Simulation summary

In3GaTe2S2 in P3m1 | r2SCAN (remark: doubtful: it includes the strain energy of another functional's geometry) | ΔEf: -0.51 eV/atom
GaAlSbAs in Pc, 2 + 2 superlattice | LAK (remark: doubtful: it includes the strain energy of another functional's geometry) | ΔEf: -0.37 eV/atom
MoWGe2Si2 in P4mm, 1 + 1 superlattice | PBE | ΔEf: -0.20 eV/atom
Mg3Sn3S4Se2 in P2/m, 1 + 1 superlattice | PBE | ΔEf: -0.78 eV/atom
Zn4S2SeTe in Pm | PBE | ΔEf: -0.66 eV/atom
MnCoPt3Ni3 in Pmm2, 1 + 1 superlattice | PET-OMat-S (machine-learned potential) | ΔEf: -0.17 eV/atom
Hg4Se2TeS in P3m1, 1 + 1 superlattice | LDA (remark: doubtful: it includes the strain energy of another functional's geometry) | ΔEf: -0.17 eV/atom
Ge2P2Te, sheet | PBE+D3(BJ) | ΔEf: 0.19 eV/atom
TaMoW6 in R-3m, 1 + 1 superlattice | WC (remark: doubtful: it includes the strain energy of another functional's geometry) | ΔEf: -0.06 eV/atom
V6NiSi in P-4m2, 2 + 2 superlattice | LDA (remark: doubtful: it includes the strain energy of another functional's geometry) | ΔEf: -0.35 eV/atom
TaNbPb2S4 in P-6m2, 1 + 1 superlattice | SCAN (remark: doubtful: it includes the strain energy of another functional's geometry) | ΔEf: -0.99 eV/atom
MnPtTeSe in Pmma, 1 + 1 superlattice | PBEsol (remark: not the ground state) | ΔEf: -0.13 eV/atom
TiPtSi2 in Pmn21 | optB88-vdW | ΔEf: -0.54 eV/atom
TiCuNiAl in P4mm | PBE | ΔEf: -0.36 eV/atom
HfTiN in Pmn21 | PBEsol (remark: doubtful: it includes the strain energy of another functional's geometry) | ΔEf: -1.39 eV/atom
Pb4S2SeTe in Pm | PET-OMat-S (machine-learned potential) | ΔEf: -0.48 eV/atom
Zr2NiPtGe2 in P-4m2, 2 + 2 superlattice | PBE (remark: doubtful: it includes the strain energy of another functional's geometry) | ΔEf: -0.84 eV/atom
SiGeC6 in P-4m2, 2 + 2 superlattice | PET-MAD-S 1.6 (machine-learned potential) | ΔEf: 0.62 eV/atom
ScInGa2O6 in P-6m2, 2 + 2 superlattice | MACE-MPA-0 (machine-learned potential) | ΔEf: -2.36 eV/atom
Ag2CuIn in Pmm2 | r2SCAN | ΔEf: 0.08 eV/atom
Mo2PtAg in Pmm2 | PBE | ΔEf: 0.12 eV/atom
MgAu3 in P63/mmc | MACE-MPA-0 (machine-learned potential) | ΔEf: -0.40 eV/atom
PdPtGe2 in Pmc21 | MACE-MPA-0 (machine-learned potential) | ΔEf: -0.48 eV/atom
Co3Ni3N2 in P312, 2 + 2 superlattice | MACE-MPA-0 (machine-learned potential) | ΔEf: 0.01 eV/atom
CsSc2CAs in P4mm | PET-OMAD-S (machine-learned potential) | ΔEf: -0.45 eV/atom
Mg3AsP in P3m1, 1 + 1 superlattice | MACE-MPA-0 (machine-learned potential) | ΔEf: -0.60 eV/atom
Pd2GeSi in Pmc21 | LDA (remark: doubtful: it includes the strain energy of another functional's geometry) | ΔEf: -0.53 eV/atom
Hg2TeSe in P3m1 | r2SCAN (remark: doubtful: it includes the strain energy of another functional's geometry) | ΔEf: -0.23 eV/atom
Mg3In3SiGe in P1, 2 + 2 superlattice | PET-MAD-S 1.6 (machine-learned potential) | ΔEf: 0.04 eV/atom
LuScPBi in P2/m, 1 + 1 superlattice | PET-OMat-S (machine-learned potential) | ΔEf: -1.07 eV/atom
TiTaSiGe in Pmm2 | PBE | ΔEf: -0.32 eV/atom
In3GaAl2Sb3As3 in Pm, 2 + 2 superlattice | PBEsol | ΔEf: -0.15 eV/atom